Si(001)-2x1:Cl, reaction GeH2(g) + Cl* → GeH2Cl* (insertion in a surface bond) at a surface Si atom, A = 2.36 nm² per surface cell
functional: ωB97M-V//r2SCAN+rVV10
remark: not checked against measurements
energy barrier measured from the adsorbed state: 0.13 eV
transition-state energy relative to the separated reactants: -0.25 eV
reverse activation energy: 1.47 eV
Ea,overall (largest energy increase from any state to a later one): 0.13 eV

hydroxylated monoclinic HfO2(-111), with 2.3 terminal OH and 2.3 bridging OH per nm², reaction O-H* + SiH2(NEt2)2 → O-SiH2(NEt2)* + HNEt2 (first ligand exchange), 1.31 nm² cell
functional: rev-vdW-DF2//r2SCAN+rVV10
remark: r2SCAN+rVV10 missed its lab check on barriers; a barrierless path may exist; a higher saddle may lie on the way; a lower path may exist; the reference surface relaxed to a lower form
energy barrier measured from the adsorbed state: 0.25 eV
transition-state energy relative to the separated reactants: -0.78 eV
maximum uphill energy along the full pathway through desorption, from any state to any later one: 0.89 eV

a-Al2O3 (7.2 OH/nm²), reaction MoCp2H2 → MoH(C5H5)2* + H* (MoCp2H2 = bis(cyclopentadienyl)dihydridomolybdenum), A = 1.11 nm² per cell
functional: HSE06-D3(BJ)//r2SCAN+rVV10
remark: r2SCAN+rVV10 missed its lab check on barriers; one patch of a glass that a learned potential made; the slab has a lower form
reaction barrier from the adsorbed state: 2.17 eV
transition-state energy relative to the separated reactants: 0.94 eV

hydroxylated α-cristobalite SiO2(101) (4.9 OH/nm², single silanols), etch step (*O)2(*S)SiF + HF(g) → (*O)2SiF2 + *SH (HF breaking the Si-S back bond; S in place of one of the site's O neighbours), simulation cell of 1.63 nm²
functional: rev-vdW-DF2//r2SCAN+rVV10
remark: r2SCAN+rVV10 missed its lab check on barriers; a higher saddle may lie on the way
activation energy Ea with respect to the adsorbed reactant state: 1.56 eV
transition-state energy relative to the separated reactants: 0.89 eV
reverse activation energy: 0.86 eV

Ge(100)-2×1:H, with a single H on every dimer atom, reaction Ge-H* + Ge2H6 → Ge-GeH3* + GeH4, A = 1.28 nm² per cell
functional: optB88-vdW//r2SCAN+rVV10
remark: r2SCAN+rVV10 missed its lab check on barriers; a lower path may exist
reaction barrier from the adsorbed state: 1.93 eV
transition-state energy relative to the separated reactants: 1.46 eV

AlN(0001), with NH2 on three in four of the top Al atoms and NH3 on the rest, reaction Ru(cymene)(chd) → Ru(cymene)* + chd (Ru(cymene)(chd) = (1,3-cyclohexadiene)(p-cymene)ruthenium), 1.00 nm² cell
functional: HSE06-D3(BJ)//r2SCAN+rVV10
remark: r2SCAN+rVV10 missed its lab check on barriers; a lower path may exist; crowded by its periodic images; from a constrained structure, not a true saddle; the polar slab has an unscreened field
reaction barrier from the adsorbed state: 3.12 eV

clean W(110), reaction EtSH → SEt* + H* (dissociative adsorption), A = 1.13 nm² per surface cell
functional: rev-vdW-DF2//r2SCAN+rVV10
remark: r2SCAN+rVV10 missed its lab check on barriers
energy barrier measured from the adsorbed state: 0.22 eV
transition-state energy relative to the separated reactants: -1.53 eV
reverse activation energy: 1.73 eV

β-Si3N4(0001), surface coverage 6.0 NH2 nm⁻² and 6.0 NH nm⁻², reaction N-SiCl3* + NH3 → N-SiCl2(NH2)* + HCl (co-reactant's ligand exchange; following N-H* + SiCl4 → N-SiCl3* + HCl; the grafted Si is bonded to one NH of the surface), A = 1.50 nm² per surface cell
functional: ωB97M-V//r2SCAN+rVV10
remark: r2SCAN+rVV10 missed its lab check on barriers
energy barrier measured from the adsorbed state: 0.63 eV
transition-state energy relative to the separated reactants: 0.29 eV
reverse barrier height with respect to the products in their adsorbed state: 1.05 eV
maximum uphill energy along the full pathway through desorption, from any state to any later one: 1.01 eV

slab of Si0.5Ge0.5(100) with OH and H bonded to the Si and Ge atoms of each dimer, respectively, on alternating sides of the row, etch step (*Ge)(*GeH)(*Si)Si(OH) + HF(g) + H2O(g) → (*Ge)(*GeH)SiF(OH) + *SiH + H2O(g) (HF breaking the Si-Si back bond, with H2O as the proton's relay), reacting Si initially bonded to O (1.66 Å), Si (2.36 Å), Ge (2.40 Å) and Ge (2.47 Å), breaking the 2.36 Å bond, cell area 1.22 nm²
functional: HSE06-D3(BJ)//r2SCAN+rVV10
remark: r2SCAN+rVV10 missed its lab check on barriers; one random arrangement of the alloy; other bonds change too
activation energy Ea with respect to the adsorbed reactant state: 1.77 eV
transition-state energy relative to the separated reactants: 0.55 eV
energy barrier for the back reaction from the adsorbed product complex: 1.82 eV

4H-SiC(11-20) with all other sites capped by H, reaction C3H8(g) → CH(CH3)2* + H* (dissociative adsorption; CH(CH3)2 goes to the Si atom and H to the C atom) at two bonded surface atoms (bare Si and bare C), A = 1.07 nm² per surface cell
functional: ωB97M-V//r2SCAN+rVV10
remark: r2SCAN+rVV10 missed its lab check on barriers; a lower path may exist
energy barrier measured from the adsorbed state: 1.51 eV
transition-state energy relative to the separated reactants: 1.01 eV
reverse activation energy: 3.57 eV
Ea,overall (largest energy increase from any state to a later one): 1.51 eV

InGaZnO4 (amorphous, bare surface), reaction H2O → OH* + H* (dissociative adsorption), in-plane supercell area of 1.16 nm²
functional: r2SCAN+rVV10
remark: this method missed its lab check on barriers; one patch of a glass that a learned potential made
reaction barrier with respect to the adsorbed initial state: 0.07 eV
transition-state energy relative to the separated reactants: -1.39 eV
reverse activation energy: 0.11 eV

a-Ta2O5 (4.7 OH/nm²), reaction HfI4 → HfI3* + I*, A = 1.27 nm² per cell
functional: rev-vdW-DF2//r2SCAN+rVV10
remark: r2SCAN+rVV10 missed its lab check on barriers; a lower path may exist; includes a surface proton's move; one patch of a glass that a learned potential made; the saddle covers only part of the step; the slab has a lower form
reaction barrier from the adsorbed state: 0.92 eV